{"compound": "cubic Sc2O3", "space_group": "Ia-3", "system": "interstitial Mo", "method": "DFT (r2SCAN)", "remark": "the spin is unsure; a lower state may be missing", "m_loc(Mo), q = +5, PAW-sphere projection [μB]": 0.74, "m_loc(Mo), q = +4, PAW-sphere projection [μB]": 1.48, "m_loc(Mo), q = +3, PAW-sphere projection [μB]": 2.22, "m_loc(Mo), q = +1, PAW-sphere projection [μB]": 0.78}